Calculated properties

Pca2_1 ZrO₂ (011) slab in vacuum (12 cation layers), polar axis c, with 3 H2O taken up on each face and 1 × (H⁺ taken off on the positive face and H⁺ added on the negative face) per 38 Å² cell by r²SCAN+rVV10 (remark: not checked against measurements; some molecules are loosely bound and turn easily; sensitive to the arrangement of H) -> E_vac at the face with positive polarisation charge referenced to E_vac at the face with negative polarisation charge -0.58 eV
4H-silicon carbide, carbon–carbon defect pair (C_Si–Cᵢ), 4H polytype, charge -1, spin 1/2, on the quasi-cubic site of Si, about Cs symmetry, nucleus: Si with 4 C at 1.88 Å, 2.72 Å from the atom with the most spin, mean of 2 alike by PBEsol on HSE06 geometries (remark: the isotropic part lacks core polarization) -> ²⁹Si Fermi contact term -60.8 MHz, anisotropic ²⁹Si hyperfine constant b (A∥ = a + 2b) -3.31 MHz
α-cristobalite SiO2(101) with 4.9 single silanols per nm², band of the bend of OH bonded to Hf and Si (mixed with the O-C stretch of CH3 bonded to O; one mode per cell) at the reacting site after the step O-Hf(OMe)3* + H2S → O-Hf(OMe)2(SH)* + MeOH (earlier: Hf(OMe)4 monomer binds at O-H and loses OMe as MeOH), 1.6 nm² cell by rev-vdW-DF2 (remark: such values missed their lab check in r2SCAN+rVV10; the product may have lower forms) -> harmonic normal-mode frequency 1100 1/cm
a-In-Ga-O (cation ratio In:Ga = 3:1), In atom (bonded to 5 O; to 6 O without the defect; 3.32 Å from the defect) at interstitial H (charge -1; as a hydroxyl; nearest metals Ga at 2.3 Å, In at 2.6 Å, In at 2.8 Å, Ga at 3.0 Å and In at 3.3 Å) by r²SCAN (remark: not checked against measurements; a learned potential made the glass; the structure isn't a minimum in HSE06; it may ionize in a larger cell; metals trap two of the electrons, and in HSE06 such forms are almost never as stable as charge +1; includes a lasting rearrangement of the glass; without the cell's charged background, about 0.2 eV higher per unit of positive charge; with the core hole its sign may differ) -> initial-state ΔBE(In 1s) vs. the In mean in the defect-free film 0.28 eV, defect-induced initial-state shift in the In 1s binding energy of the same atom 0.13 eV
Zr (space group P63/mmc), dissolved Cd by optB86b-vdW on r²SCAN geometries (remark: the same calculation in r2SCAN missed its lab check on differences between solutes) -> Q_vac (equilibrium, from the most stable site) 2.85 eV
cubic diamond (carbon), oxygen–tin defect pair (O_C–Sn_C), charge -1, spin 1/2, about C1 symmetry, nucleus: C with 4 C at 1.52 to 1.55 Å, 2.28 Å from the atom with the most spin by HSE -> smallest-magnitude principal value of the ¹³C hyperfine tensor 50.0 MHz, principal ¹³C hyperfine coupling constant of intermediate magnitude 50.1 MHz, ¹³C hyperfine principal value Azz (largest in magnitude) 65.2 MHz, core-polarization contribution to the ¹³C isotropic hyperfine coupling constant -3.89 MHz
clean rutile TiO₂(110), surface Ti atom (bonded to 5 O, and to O of the adsorbate; 1.3 Å below the adsorbate-free surface's top heavy atom) beside reacted MoO2Cl2 (split into ClMoO2 (on O and Ti) and Cl (on Ti)), coverage 0.87 per nm² by r²SCAN ΔSCF on r²SCAN+rVV10 geometries (remark: its lab check passed, but had no case like this; other products may be lower; less sure for a transition metal in a compound) -> Ti 2p3/2 relative binding energy (substrate line set to zero) 0.33 eV, Ti 2p3/2 core-level shift excluding final-state screening, relative to the same line of the substrate 0.31 eV, final-state contribution to the Ti 2p3/2 core-level shift relative to the substrate peak 0.02 eV
amorphous InGaZnO4 of low density (5.53 g/cm³), O atom (neighbours Ga at 1.81 Å (which has 4 O), Zn at 2.11 Å (4 O), In at 2.24 Å (4 O), In at 2.49 Å (5 O); 2.14 Å from the defect) at an O vacancy (charge +2; the missing O was bonded to 2 In and 1 Ga; nearest metals In at 2.2 Å, Ga at 2.3 Å, In at 2.4 Å, In at 3.3 Å and Ga at 3.6 Å) by r²SCAN with half a core hole (remark: such values missed their lab check; a learned potential made the glass) -> O K-edge absorption onset shift relative to the same atom without the defect -0.46 eV, shift of the intensity-weighted mean energy of the O K-edge absorption vs. the same atom with the defect absent -0.39 eV
H interstitial defect in amorphous SnO₂, mean over sites by HSE06 (relaxed in HSE06) (remark: a learned potential made the glass; not checked against measurements; only 4 of 18 sites gave a value; in r2SCAN it would probably ionise first at some sites; a larger cell would probably lower r2SCAN's barrier at some sites) -> minimum barrier for a single hop converting M–H to hydroxyl, q = -1 0.73 eV
gaseous B(CF3)Cl2, name: dichloro(trifluoromethyl)borane by G0W0@ωB97X-D3(BJ)//ωB97X-D3(BJ) (remark: not checked against measurements) -> binding energy of occupied level 12 counted down from the HOMO, degenerate levels counted once 20.3 eV, binding energy of occupied level 13 counted down from the HOMO, degenerate levels counted once 20.6 eV, binding energy of occupied level 14 counted down from the HOMO, degenerate levels counted once 23.9 eV, binding energy of occupied level 15 counted down from the HOMO, degenerate levels counted once 26.4 eV, binding energy of occupied level 16 counted down from the HOMO, degenerate levels counted once 27.3 eV, binding energy of occupied level 17 counted down from the HOMO, degenerate levels counted once 38.3 eV
amorphous Ga2O3, O atom (of a hydroxyl; neighbours Ga at 1.87 Å (which has 4 O), Ga at 2.22 Å (5 O); H at 0.969 Å; 0.97 Å from the defect) at interstitial H (charge +1; as a hydroxyl; nearest metals Ga at 2.4 Å, Ga at 2.7 Å, Ga at 3.1 Å, Ga at 3.3 Å and Ga at 3.3 Å) by r²SCAN with a full core hole (remark: such values missed their lab check; a learned potential made the glass) -> O K-edge absorption onset shift relative to the same atom without the defect 1.03 eV, shift of the intensity-weighted mean energy of the O K-edge absorption vs. the same atom with the defect absent 0.74 eV
a-In–Ga–Zn–O with cation ratio In:Ga:Zn = 3:2:1, O atom (neighbours Zn at 2.09 Å (which has 4 O), In at 2.10 Å (7 O), In at 2.13 Å (5 O), In at 2.14 Å (6 O); 3.76 Å from the defect) at interstitial H (charge -1; as H on metal; nearest metals Zn at 1.7 Å, Zn at 1.8 Å, Ga at 3.1 Å, Zn at 3.1 Å and Ga at 3.2 Å) by LAK on r²SCAN geometries (remark: such values missed their lab check; a learned potential made the glass; usually not the lowest form at this charge) -> ¹⁷O NMR quadrupolar coupling parameter C_Q 2.51 MHz, ηQ 0.83